With r²SCAN, we obtain for Y_Zr-H_i in HfZrO4 [Pc] (polar orthorhombic phase, Hf and Zr in alternate (001) planes, charge 0, C1 symmetry, atom: the defect's H, with 1 O, 1 Y and 1 Hf as neighbours) a H···O distance to the nearest acceptor that the O–H bond points toward of 2.06 Å, a R(O···O) to the nearest acceptor faced by the O–H group of 2.85 Å and an O-H···O angle to the nearest acceptor that the O-H bond points toward of 136 deg. With r²SCAN, we obtain for N_O-H_i in alpha-quartz SiO2 (charge 0, C1 symmetry, atom: the defect's H, with 1 N as neighbours) a H···A distance (A = nearest acceptor faced by N–H, here O) of 2.39 Å, a nitrogen–oxygen distance from the donor to the closest acceptor that its N–H bond points towards of 3.35 Å and a donor–hydrogen–acceptor angle for N–H and the nearest acceptor it faces (O) of 156 deg. Calculations on N_O-H_i in monoclinic HfO2 (charge 0, at a 3-fold site of O, C1 symmetry, atom: the defect's H, with 1 N and 2 Hf as neighbours) with r²SCAN yield a H···A distance (A = nearest acceptor faced by N–H, here O) of 2.14 Å, a nitrogen–oxygen distance from the donor to the closest acceptor that its N–H bond points towards of 2.74 Å and a donor–hydrogen–acceptor angle for N–H and the nearest acceptor it faces (O) of 116 deg. With r²SCAN, we obtain for Mg on Zn's site next to interstitial H in wurtzite ZnO [P63mc] (charge +1, Cs symmetry, atom: the defect's H, with 1 O as neighbours) a H···O distance to the nearest acceptor that the O–H bond points toward of 2.59 Å, a R(O···O) to the nearest acceptor faced by the O–H group of 3.4 Å and an O-H···O angle to the nearest acceptor that the O-H bond points toward of 141 deg.